Calculated properties

Formula & Space group & Theory & Theoretical band gap [eV] \\
\hline
CsIBr$_{2}$ & Pnma, orthorhombic & HSE06 & 3.1 \\